First-principles data

Pb4SnSe5 (C2/m, No. 12), neutral Se(Pb) defect (site 1 of 2), cell size N_atoms = 30
functional: r²SCAN
remark: doubtful: the k-points may have missed a band edge, or a crossing of bands
theoretical energy separation between the highest filled and lowest empty states: 0.081 eV

TaRu2In (P4/mmm), Cd substituting for In, 1 in 8
functional: PBEsol
theoretical energy separation between the highest filled and lowest empty states: 0.000 eV

HfSn3S6Se2 (Pm, No. 6), neutral V(Se) defect (site 2 of 2), cell size N_atoms = 24
functional: HISS
theoretical energy separation between the highest filled and lowest empty states: 0.000 eV
net magnetic moment of the simulation cell (spin only): 0.000 μB
highest spin magnetic moment among all atomic sites: 0.036 μB

BaSrMg2Bi4 (I4mm, No. 107)
functional: r²SCAN
theoretical energy separation between the highest filled and lowest empty states: 0.000 eV

Cd3ZnS3Te (P3m1)
functional: HSE06
theoretical energy separation between the highest filled and lowest empty states: 0.618 eV

GaAl5N4P2 (Cm, No. 8), neutral Al(P) defect (site 2 of 2), cell size N_atoms = 24
functional: HSE06
theoretical energy separation between the highest filled and lowest empty states: 0.000 eV

Mn2CoAl (F-43m, No. 216), Si(Al) defect, 1 out of 8
functional: B1WC
theoretical energy separation between the highest filled and lowest empty states: 0.000 eV
net magnetic moment of the simulation cell (spin only): 65 μB
highest spin magnetic moment among all atomic sites: 3.695 μB

Rb2LiTiCl6 (P-3m1, No. 164), neutral V(Rb) defect, cell size N_atoms = 30
functional: LC-ωPBE
theoretical energy separation between the highest filled and lowest empty states: 0.000 eV
net magnetic moment of the simulation cell (spin only): 2 μB
highest spin magnetic moment among all atomic sites: 0.616 μB

β-InSe (P63/mmc), Zn substituting for Se, 1 in 16
functional: HSE06+D3(BJ)
theoretical energy separation between the highest filled and lowest empty states: 0.000 eV

SrBi2O6 (P-31m), Zn substituting for Bi, 1 in 6
functional: HSE06
theoretical energy separation between the highest filled and lowest empty states: 1.128 eV
net magnetic moment of the simulation cell (spin only): 3 μB
highest spin magnetic moment among all atomic sites: 0.407 μB

Mg7PdC4 (Fd-3m), far pair
functional: MS1
theoretical energy separation between the highest filled and lowest empty states: 0.000 eV

SnPtSe4 (P-3m1)
functional: rev-vdW-DF2
theoretical energy separation between the highest filled and lowest empty states: 0.000 eV

Sn6Ge3Si5 (Cm, No. 8)
functional: r2SCAN+D3(BJ)-ATM
theoretical energy separation between the highest filled and lowest empty states: 0.000 eV

two-layer pseudowollastonite (calcium metasilicate) (C2/c, No. 15), B(Si) defect (site 1 of 2), 1 out of 6
functional: GW (G0W0 from HSE06)
theoretical energy separation between the highest filled and lowest empty states: 4.551 eV

Ga2AsSb (P1)
functional: LDA
theoretical energy separation between the highest filled and lowest empty states: 0.126 eV

orthorhombic perovskite barium titanate, Au(Ti) defect, 1 out of 6
functional: DD-RSH-CAM
theoretical energy separation between the highest filled and lowest empty states: 2.496 eV
net magnetic moment of the simulation cell (spin only): 1 μB
highest spin magnetic moment among all atomic sites: 0.385 μB